crystal  space group  functional  result
tetragonal AlRuLiSi  P4mm, tetragonal  r2SCAN meta-GGA  crystallographic density Dx 5.25 g/cc; cohesive energy 4.49 eV per atom; total density of states (TDOS) at EF 0.178 per eV per atom
rhombohedral Hg₂Zr₂Hf₃C₂N₂  R3̄m, rhombohedral  r2SCAN meta-GGA  crystallographic density Dx 11.91 g/cc; cohesive energy 6.29 eV per atom; total density of states (TDOS) at EF 0.183 per eV per atom
CuTa12Mo11O48  Fmm2  r2SCAN+U  crystallographic density Dx 7.85 g/cc; E_compound − E_competing phases 41 meV/atom
hexagonal Zr₈B₅AsN₄  P6₃/mmc, hexagonal  DFT (PBEsol)  crystallographic density Dx 6.89 g/cc; E_compound − E_competing phases 106 meV/atom; total density of states (TDOS) at EF 0.25 per eV per atom
HoPt3  Pm-3m  r2SCAN meta-GGA  crystallographic density Dx 18.36 g/cc; E_compound − E_competing phases -103 meV/atom; total density of states (TDOS) at EF 0.72 per eV per atom
hexagonal ordered W₀.₅Mo₀.₅C  P6̄m2, hexagonal  r2SCAN meta-GGA  crystallographic density Dx 12.15 g/cc; E_compound − E_competing phases 2 meV/atom; cohesive energy 7.37 eV per atom; total density of states (TDOS) at EF 0.17 per eV per atom
orthorhombic AuLa₃N  Pnma, orthorhombic  r2SCAN meta-GGA  crystallographic density Dx 8.11 g/cc; E_compound − E_competing phases -34 meV/atom; cohesive energy 5.03 eV per atom; total density of states (TDOS) at EF 0.56 per eV per atom
rhombohedral Cu₃S₂  R3̄m, rhombohedral  DFT (PBEsol)  crystallographic density Dx 5.60 g/cc; E_compound − E_competing phases 32 meV/atom; total density of states (TDOS) at EF 0.54 per eV per atom